Within PET-MAD-S 1.6 (machine-learned potential), Li6MgI8 (Fm-3m) is found to have a shear modulus (Hill average) of 12.39 GPa, a Young's modulus (Hill average) of 30.56 GPa, an elastic constant C11 of 33.52 GPa, an elastic constant C12 of 11.90 GPa and an elastic constant C44 of 13.57 GPa.
tetragonal Al1 Rh1 Ti2 (P4/mmm) was studied in MACE-MPA-0 (machine-learned potential) (remark: doubtful: it relaxed to a cell whose proportions differ from the given one's by over 8%), where its shear modulus (Hill average) equals 34.71 GPa, its Young's modulus (Hill average) equals 96.57 GPa, its elastic constant C11 equals 159.5 GPa, its elastic constant C12 equals 141.4 GPa, its elastic constant C13 equals 135.6 GPa and its elastic constant C33 equals 187.5 GPa.
Within MACE-MPA-0 (machine-learned potential), orthorhombic N2 O1 Ti2 (Cmc2_1) is found to have a shear modulus (Hill average) of 25.73 GPa, a Young's modulus (Hill average) of 68.71 GPa, a Poisson's ratio (Hill average) of 0.335, a longitudinal speed of sound in a polycrystal of 6.141 km/s, a transverse speed of sound in a polycrystal of 3.057 km/s and an elastic Debye temperature of 398.3 K.
Within PBEsol, InGa2AsSb2 (I-4m2) is found to have a shear modulus (Hill average) of 27.16 GPa, a Young's modulus (Hill average) of 69.42 GPa, an elastic constant C11 of 91.16 GPa, an elastic constant C12 of 25.76 GPa, an elastic constant C13 of 39.19 GPa and an elastic constant C33 of 78.72 GPa.